r2SCAN (VASP, relaxed, k points: 4) gives silicon contacted by amorphous Ti<sub>0.50</sub>Si<sub>0.50</sub> (sample 14) with As in place of Si at site 4 of plane 4 (4 neighboring Si atoms) an impurity segregation energy from the bulk of -0.363 eV, a change in electron barrier height (ΔΦ<sub>B</sub>,n) of -0.443 eV and a ΔV (doped − undoped) of -1.65 Å³.

PET-MAD (a learned potential) predicts that oxygen on Tc(0001) at +9% strain has an O adsorption energy at 1/4 ML coverage of -4.86 eV, a differential O adsorption energy from 1/4 to 1/2 ML of -4.53 eV, an E<sub>ads</sub>(O) from 1/2 to 1 ML of -4.05 eV and a perpendicular O vibrational frequency at 1/4 ML of 449 cm-1.

r2SCAN (VASP, on a learned potential's structure, mesh: 2, spin orbit: False) predicts that the elementary Tl diffusion step along Si(+1)–O–Si(+4) at crossing 33 (160° Si–O–Si angle) of the -3.8%-strained model A Si(110)–SiO<sub>2</sub> boundary has a formation energy (reference: atom in c-Si) of 0.687 eV and a site energy difference (final site minus initial site) of 3.69 eV.

a tunnelling model on HSE06 + SOC gives the aluminum dopant replacing silicon at site 3 of atomic plane 2 (coordinated by 4 Si) at the interface between silicon and amorphous Ti<sub>0.50</sub>Si<sub>0.50</sub>, wide sample 6 a common logarithm of the specific contact resistance ρ<sub>c</sub> in Ω·cm² of -8.83.